Simulation summary

Crystal & Symmetry & System & Method & Remark & Electron affinity (EA) [eV] \\
\hline
CdHg2SeTe2 & Cmc21 & (010) surface, 7.8 Å film & DFT-r2SCAN & - & 4.21 \\
Re1 S6 Ta1 W1 & Cm, No. 8 & ultrathin sheet, 2 monolayers & optB88-vdW & doubtful & 4.64 \\
(112̄0)-oriented Cd1 S1 Te2 Zn2 surface & P3m1, No. 156 & 4.2 Å slab & mBEEF & - & 3.33 \\
Br2 S2 Zr1 & C2/m, No. 12 & ultrathin sheet, 2 monolayers & DFT (LDA) & - & 4.73 \\
(001)-oriented europium(II) hydride surface & Pnma, No. 62 & 6.9 Å slab & DFT-HSE06 & - & 1.24 \\
(110)-oriented Mg2 N2 Zn1 surface & I4/mmm, No. 139 & 8.8 Å slab & rev-vdW-DF2 & - & 3.67 \\
YAlO3 & - & (010) film, about 11 Å thick (on the ordered crystal's own axes), with S for the outermost O & DFT-PBEsol & - & 4.44 \\
(010)-oriented Hg2 Se4 Te1 Zn3 surface & R3m, No. 160 & 6.3 Å slab & r²SCAN+D4 & - & 4.19 \\
In2AlPAs2 & I-4m2 & (100) surface, 4.2 Å film & SCAN+rVV10 & - & 3.57 \\
(001)-oriented vanadium(III) oxyfluoride surface & Pnma, No. 62 & 10.3 Å slab & DFT-HSE06 & - & 4.25 \\
(100)-oriented F2 H1 Tl1 surface & I4/mcm, No. 140 & 14.6 Å slab & DFT-PBEsol & - & 3.39 \\
Sb4STe5 & C2/m & sheet, 1 layer & r²SCAN+D3(BJ) & - & 4.21 \\
(112̄0)-oriented Al2 Ga2 N1 P3 surface & P3m1, No. 156 & 9.2 Å slab & DFT-HSE06 & - & 3.47 \\
(010)-oriented Hg2 Mg1 S3 surface & Imm2, No. 44 & 12.3 Å slab & DFT (LDA) & - & 5.05 \\
(010)-oriented Ge1 Sn1 Te2 surface & Cm, No. 8 & 10.7 Å slab & DFT-r2SCAN & - & 4.12 \\
In1 Sb5 Se4 Te5 & - & ultrathin sheet & DFT-HSE06 & doubtful & 4.36 \\
(100)-oriented Cs4 O4 Rh1 surface & I4/m, No. 87 & 8.6 Å slab & r²SCAN+D3(BJ) & not the ground state & 1.05 \\
Cl3 H1 Mn1 & P1̄, No. 2 & ultrathin sheet, 1 layer thick & HISS & not the ground state & 2.35 \\
Ga1 Hg1 I1 Te1 & - & ultrathin sheet & HISS & doubtful & 3.55 \\
Ga5 In1 Se5 Te1 & Cm, No. 8 & ultrathin sheet, 2 monolayers & HSE12s & doubtful & 3.66 \\
(112̄0)-oriented Li1 Lu1 Te2 surface & R3̄m, No. 166 & 6.3 Å slab & HISS+SOC & - & 3.26 \\
(100)-oriented Cu1 O1 Se1 Y1 surface & P4/nmm, No. 129 & 7.7 Å slab & r²SCAN+D3(BJ)-ATM & - & 2.27 \\
(110)-oriented I4 In2 Sr1 surface & C2/m, No. 12 & 13.3 Å slab & r²SCAN-L & - & 2.59 \\
(010)-oriented Mg1 O4 Sn1 Zn2 surface & Cm, No. 8 & 6.7 Å slab & HSE12 & - & 1.81 \\